Calculated properties

Compound, Space group, System, Theory, Remark, Result, experiment
MoSbO4, "Cc, No. 9", -, r²SCAN+U, -, net magnetic moment μ 0.17 Bohr magnetons per atom, -
Pt2In2Te5, "P6_3/mmc, No. 194", -, r²SCAN+rVV10, -, ρ_calc 8.81 g/cm3; energy relative to competing phases 47 meV/atom; energy of cohesion 3.75 eV atom⁻¹; DOS(EF) 0.34 per eV per atom, -
ErY3Cu4Ge4, "Pm, No. 6", -, r²SCAN+rVV10, -, heat of formation -0.78 eV atom⁻¹, -
YThCrCoSi4, "Pmmn, No. 59", -, r2SCAN meta-GGA, -, volume per atom 17.5 Å3/atom, -
PtAu2ZrO5, C2, -, r2SCAN meta-GGA, -, volume per atom 14.8 Å3/atom, -
TcSi3, "C2/c, No. 15", -, r2SCAN meta-GGA, -, heat of formation -0.20 eV atom⁻¹, -
GeS2 (germanium disulfide), "Fd-3m, No. 227", -, r²SCAN+rVV10, -, ρ_calc 3.93 g/cm3; energy relative to competing phases 126 meV/atom; energy of cohesion 3.68 eV atom⁻¹, "GeS2 (phase not stated): density = 3.01 g/cm³, cohesive energy = 3.63 eV per atom (heats of formation)"
Cs4(CN)Br3, "Aem2, No. 39", -, diffusion Monte Carlo on cohesion (with LDA's fixed nodes), -, atomisation energy per atom calculated with diffusion QMC 3.69 eV atom⁻¹, -
Fe3H9S2O15, "P1, No. 1", -, r²SCAN+U, -, ρ_calc 3.01 g/cm3; energy relative to competing phases 2 meV/atom, "Fe3H9S2O15 (hydronium jarosite, R-3m): density = 3.01 g/cm³"
Bi3NiO6, P-1, -, r²SCAN+U+rVV10, the magnetic order is undecided, largest site-resolved magnetic moment 1.71 Bohr magnetons; saturation magnetic polarisation Js 0.00 T, -
Nb3O, "R-3c, No. 167", (20-25) facet, r2SCAN meta-GGA, -, E_vac − EF 3.67 eV, -
CsNdHgTe3, "Cmcm, No. 63", -, r²SCAN+rVV10, -, bulk modulus B0 21 GPa, -
FeOCl (iron oxychloride), "Pca2_1, No. 29", -, r²SCAN+U, -, E(lowest collinear) − E(spin spiral) 7.9 meV per magnetic atom; spin rotation per unit length along the spiral propagation direction 152 ° per nm; spin-spiral period 24 Å; canting angle from collinear alignment of the spin spiral's closest spins that rotate relative to each other 85 deg, -
Ta3C, "P2_1/m, No. 11", -, r2SCAN meta-GGA, -, net magnetic moment μ 0.00 Bohr magnetons per atom, -
beta-Ti2Se, -, -, r2SCAN meta-GGA, -, ρ_calc 5.96 g/cm3; energy relative to competing phases 6 meV/atom; energy of cohesion 4.89 eV atom⁻¹; DOS(EF) 0.70 per eV per atom, -
Sr2Y2CP2, "P4mm, No. 99", -, r2SCAN meta-GGA, the magnetic order is undecided, net magnetic moment μ 0.02 Bohr magnetons per atom, -
MgBeZrSiN4, "Pc, No. 7", -, r2SCAN meta-GGA, -, bulk modulus B0 160 GPa, -
La2ScGa6, P-6m2, -, r2SCAN meta-GGA, -, net magnetic moment μ 0.00 Bohr magnetons per atom, -
InTiN2, "P3, No. 143", -, r2SCAN meta-GGA, -, ρ_calc 6.15 g/cm3; energy relative to competing phases 101 meV/atom; energy of cohesion 5.10 eV atom⁻¹; DOS(EF) 0.19 per eV per atom, -
Li2AgBi, Pnma, (100) surface, r²SCAN+D4, -, surface formation energy 0.56 J m⁻², -
NiFe2O4 (nickel ferrite), "Ima2, No. 46", -, r²SCAN+U, -, ρ_calc 5.28 g/cm3; energy relative to competing phases 28 meV/atom, "NiFe2O4 (inverse spinel, Fd-3m): density = 5.33 g/cm³ (powder)"
Ti3OsIr, "C2/m, No. 12", -, r2SCAN meta-GGA, -, heat of formation -0.77 eV atom⁻¹, -
SrZnNiO3, "P2_1/m, No. 11", -, r²SCAN+U, -, volume per atom 12.3 Å3/atom, -
C14H6N6Se, "P1, No. 1", -, r²SCAN+D4, -, heat of formation 0.16 eV atom⁻¹, -